isolated Ir adatom on W(110) under 3% biaxial compressive strain / transition-state theory on r2SCAN+rVV10 (remark: not checked against measurements) / rate per path of hopping in the easiest direction (25 °C) 2.8e-05 s⁻¹ / rate per path of hopping in the easiest direction (100 °C) 0.062 s⁻¹ / rate per path of hopping in the easiest direction (250 °C) 410 s⁻¹ / rate per path of hopping in the easiest direction (400 °C) 54000 s⁻¹
wurtzite AlN with 50% Sc on the cation sublattice, (0001) film at -3% biaxial strain, one quasi-random Al24Sc24N48 cell, uniform polarization reversal through the layered hexagonal structure / r2SCAN / spontaneous polarization (half the charge switched along c) 112.9 μC/cm²
gas-phase dissociative ionization e⁻ + AlH2(SiMe3) → AlH(SiMe3) + H⁺ + 2 e⁻ / CCSD(T)//ωB97X-D3(BJ) (remark: not checked against measurements) / thermochemical threshold energy at 0 K 17.09 eV
gaseous WO(NH2), name: amidooxotungsten / ωB97M-V//ωB97X-D3(BJ) (remark: the doublet is spin-contaminated, so the true gap may differ much) / electronic energy of the doublet relative to the quartet 0.26 eV
8-cation-layer free-standing (100) slab of NaCl-type MgO (Fm-3m), 2×2 cell, with 2 HF taken up on each face per 35 Å² cell / one-shot HSE06 on r2SCAN+rVV10 orbitals and geometries (remark: not checked against measurements; sensitive to the arrangement of H) / change in ionisation energy from the bare film (from the bulk band edge, mean of both faces) 1.12 eV
amorphous GaZnO_x (Ga/Zn = 5/1), O atom (bonded to 3 Ga at 1.85 to 1.99 Å) (the higher in coupling of 2 such), defect-free, quenched sample 1 / r2SCAN with semicore states (remark: such values missed their lab check; a learned potential made the glass) / quadrupole coupling C_Q of ¹⁷O 5.87 MHz
reaction cyclo[C(CH2CH3)CH2CH2CHCH]* → EtCpH* + H* on Mo(110), EtCpH: 1-ethylcyclopentadiene / rev-vdW-DF2 (remark: this method missed its lab check) / activation barrier from the adsorbed reactant 0.19 eV
a-InGaZnO₄ (low density, 5.24 g/cc), Ga atom (bonded to 4 O at 1.79 to 1.86 Å), defect-free, quenched sample 6 / HSE06 on r2SCAN geometries (remark: such values missed their lab check; a learned potential made the glass) / quadrupole coupling C_Q of ⁷¹Ga 14.0 MHz
NaCl-type AlN with beryllium substituting for 4.17% of the cations and oxygen for 4.17% of the anions, stress-free, one quasi-random Al46Be2N46O2 cell / r2SCAN+rVV10 / effective coordination number of Al 6.0 / mean bond length of Al 2.012 Å / effective coordination number of Be 3.3 / mean bond length of Be 1.818 Å / effective coordination number of N 5.9 / mean bond length of N 2.006 Å
polar orthorhombic (Pca21) ZrO₂ with Ga on 6.25% of the cation sites and compensating vacancies on 1.56% of the O sites, (001) film at +3% biaxial strain, one quasi-random Zr30Ga2O63 cell / r2SCAN+rVV10 (remark: the polar phase is strongly distorted) / effective coordination number of Ga 4.4 / mean bond length of Ga 1.933 Å / effective coordination number of Zr 6.2 / mean bond length of Zr 2.144 Å / effective coordination number of O 3.1 / mean bond length of O 2.131 Å
hydroxylated α-Al2O3(0001), with 15.3 bridging OH per nm², band of the rock of CH3 bonded to Si (the 3rd highest in wavenumber of 3 such; one mode per cell) at the reacting site after the step O-H* + SiMe3Cl → O-SiMe3* + HCl, 1.4 nm² cell / PBEsol (remark: such values missed their lab check in r2SCAN+rVV10; the product may have lower forms) / harmonic wavenumber 642 cm-1
Zn-O bond cleavage in Zn(OH)(H₂O)₂-OZn(OH)(H₂O)₂ (a cluster model for In, Ga, Zn or Sn oxides such as IGZO or ITO) by aqueous HF, 3 further explicit waters, etchant at 1 mol/L, a path on which the metal first binds the new group / ωB97M-V/SMD//B3LYP-D4 (remark: this method missed its lab check; the metal has fewer neighbors than in many solids, so may react far more easily than its film; the metal may hold too few waters; ωB97M-V's barriers on metals are below measured ones; forms with a further bridge, which can be much lower, were left out) / gas-phase electronic part of the Gibbs energy barrier at 25 °C 40.6 kJ/mol / continuum solvation part of the Gibbs energy barrier at 25 °C -6.8 kJ/mol / zero-point part of the Gibbs energy barrier at 25 °C -3.9 kJ/mol / thermal enthalpy part of the Gibbs energy barrier at 25 °C -0.6 kJ/mol / entropic (-TΔS) part of the Gibbs energy barrier at 25 °C 1.6 kJ/mol
KHg [P1̄], r2SCAN structure, axes a < b < c / PBEsol / product ρλ of resistivity and mean free path (constant mean free path, from the conductivity's mean over directions) 40.0 ×10⁻¹⁶ Ω m²
a free-standing (100) film of 6 cation layers cut from antipolar orthorhombic (Pbca) ZrO2, indexed on a 10.1 × 5.3 × 5.1 Å cell, at +1.5% biaxial strain, bare / r2SCAN+rVV10 (remark: this method missed its lab check) / change from the bulk in the spacing between cation layers 1 and 2 (counted from the surface, mean of both faces) -2.3 % / change from the bulk in the spacing between cation layers 2 and 3 (counted from the surface, mean of both faces) 0.2 % / change from the bulk in the spacing between cation layers 3 and 4 (counted from the surface, mean of both faces) -0.2 %
a 4-atom W cluster on Ru(0001), unreacted with the surface / PBEsol (remark: the same calculation in r2SCAN+rVV10 missed its lab check) / energy of the heaped or upright form less the flat-lying form 0.65 eV
gas-phase dissociative electron attachment e⁻ + TaCl3(OtBu) → TaCl3 + OtBu⁻ / B2GP-PLYP-D3(BJ)//ωB97X-D3(BJ) (remark: not checked against measurements; a ground state's spin is unsure) / thermochemical threshold energy at 0 K 3.06 eV
Cl-doped Rh(110) (one substitutional dopant, site 1.2 Å below the surface), Cl relaxes off the site / r2SCAN+rVV10 on rescaled rev-vdW-DF2 geometries (remark: the same calculation in rev-vdW-DF2 missed its lab check on pure metals) / substitution energy (Cl taken from gaseous HCl minus ½ H2, Rh returned to solid Rh) -0.36 eV / segregation energy (from the like site 5.2 Å deep, negative if this site is favored) -3.83 eV
Ir [Fm3̄m], free-standing (110) slab, 0.95 nm thick,, 7 atomic layers, 300 K, current along [1-10] / r2SCAN (remark: not checked against measurements) / ballistic conductance per width (Fermi level shifted by -0.2 eV) 20.1 G₀/nm / ballistic conductance per width (Fermi level shifted by -0.1 eV) 20.7 G₀/nm / ballistic conductance per width (Fermi level shifted by +0.1 eV) 18.9 G₀/nm / ballistic conductance per width (Fermi level shifted by +0.2 eV) 19.4 G₀/nm
gas-phase reaction Al(CH3CH2CH2CH2)(CH3)2 → Al(C2H4)(CH3)2 + C2H5 / a collision-limit estimate on PBE0-D3(BJ) with Lindemann falloff (remark: not checked against measurements) / log10 of an upper bound on the rate constant in s⁻¹ (300 °C, in 100 Pa of N2) -7.0
HfO₂ in non-crystalline form, reaction Hf-O + H2 → Hf-H + H-O of one molecule with one Hf-O bond, at one 2.2 Å bond picked as typical, with the attacked Hf bonded to 8 O, and the leaving O to 3 Hf at angles of 103° and 144° to the bond / r2SCAN+rVV10 (remark: this method missed its lab check on reaction energies; a learned potential made the glass; other bonds change too; the search is unsure in glasses with a metal; the attacked bond doesn't fully break) / reaction energy (from the free gas and the empty glass, negative if favourable) 2.05 eV
single Zr atom on freestanding monolayer h-BN with one B vacancy / RPBE on r2SCAN+rVV10 geometries (remark: the same calculation in r2SCAN+rVV10 missed its lab check) / binding energy (at its deepest site, against the free atom, positive if bound) 11.41 eV / energy relative to the free atom (at the transition state for passing through) -9.25 eV / energy relative to an adatom on the pristine sheet (at its deepest site) -10.95 eV / energy relative to an adatom on the pristine sheet (at the transition state for passing through) -8.79 eV
rutile TiO₂ with 2 Ti replaced by Y and 2 O by F in a supercell of 8 formula units, lowest arrangement found, stress-free, space group P1 / HSE06 on r2SCAN+rVV10 geometries (remark: not checked against measurements; the rutile cell is partly reconstructed) / computed band gap 4.32 eV
NiSi [Pnma], zinc dopant on a nickel site (Zn_Ni), rich limits set by the pure elements or spontaneous vacancies, ignoring other compounds / PBEsol on r2SCAN geometries (remark: not checked against measurements) / solution energy (Ni-rich, Zn from bulk Zn) 2.25 eV / solution energy (Si-rich, Zn from bulk Zn) 1.07 eV
SiClI₂ surface species on an WSi₂(112) slab (tetragonal, Si-terminated) / rev-vdW-DF2 / shortest bond from adsorbate Si to surface Si 2.34 Å / Cl-Si bond length within the adsorbate 2.07 Å / Si-I bond length within the adsorbate 2.48 Å